First-principles data

| compound | space group | system | theory | remark | result | measured |
|---|---|---|---|---|---|---|
| tungsten silicide (W3Si4) | I4/mmm, tetragonal | - | WC | - | density of states within about 0.2 eV of the Fermi level 0.167 states/eV per atom | - |
| wurtzite CdSe | P63mc | -0.8% biaxial strain in the (11-20) plane | B3PW91 | - | computed smallest direct gap 1.663 eV | unstrained CdSe (P63mc): band gap = 1.74 eV (300 K) |
| CCuNO | P63mc, hexagonal | - | r²SCAN | without LO-TO splitting | top optical phonon 2409 cm-1 | - |
| BeZnTe2 | P-4m2 | +0.8% uniaxial strain along [110] | HSE12s | - | computed band gap 2.58 eV | - |
| W-Cu compound WCu5 | C2/m, monoclinic | - | PBEsol | - | energy of formation 0.35 eV/atom | - |
| ordered Si0.5Ge0.5 | P21, monoclinic | - | r²SCAN | - | mean electronic relative permittivity 21.49; long-wavelength refractive index (mean over directions) 4.636 | - |
| Mn-Fe-Al compound MnFe2Al3 | Cmmm, orthorhombic | - | HSE06 | - | net moment 0.00 μB/atom | - |
| Cd-Hf-Zn compound Cd2HfZn3 | P4/mmm, tetragonal | - | r²SCAN | - | density of states within about 0.2 eV of the Fermi level 0.285 states/eV per atom | - |
| BiGeInS | P3m1, trigonal | - | rev-vdW-DF2 | - | energy of formation -0.20 eV/atom | - |
| ordered Sr0.5Ba0.5O2 | C2, monoclinic | keeping the SrCaO4 lattice | PBEsol | - | long-wavelength refractive index (mean over directions) 1.966 | - |
| BaSrRhGe | R3m | - | PET-MAD-S 1.6 (machine-learned potential) | - | elastic constant C44 2.20 GPa; Poisson's ratio (Hill average) 0.353 | - |
| C2Ge6PbSi7 | Imm2, orthorhombic | uniaxial ε_[001] = +1.6%, ε_⊥ = 0 | PBEsol | without LO-TO splitting | top optical phonon 615 cm-1 | - |